{"compound": "WS2", "system": "sheet, +1% biaxial strain in its plane", "method": "HSE06@PBE", "valence band maximum below the vacuum level [eV]": 5.90}
{"compound": "WMoSTe3", "system": "2D slab", "method": "r2SCAN", "remark": "doubtful", "valence band maximum below the vacuum level [eV]": 4.83}
{"compound": "PbSe", "system": "sheet", "method": "PBEsol", "valence band maximum below the vacuum level [eV]": 4.40}
{"compound": "SnGeS2", "system": "2D slab, in-plane uniaxial ε = +0.75%, ⊥ shortest lattice translation", "method": "LDA", "valence band maximum below the vacuum level [eV]": 5.12}
{"compound": "tungsten(IV) telluride", "system": "2D slab, in-plane uniaxial ε = -0.8%, ⊥ shortest lattice translation", "method": "RPBE", "valence band maximum below the vacuum level [eV]": 4.55}
{"compound": "gallium monotelluride", "system": "2D slab, biaxial in-plane strain ε = -1.2%", "method": "PBE", "valence band maximum below the vacuum level [eV]": 5.30}
{"compound": "GeCrTe3", "system": "2D slab", "method": "HSE03", "valence band maximum below the vacuum level [eV]": 5.10}
{"compound": "BiSbTe3", "system": "2D slab", "method": "PBE", "valence band maximum below the vacuum level [eV]": 5.19}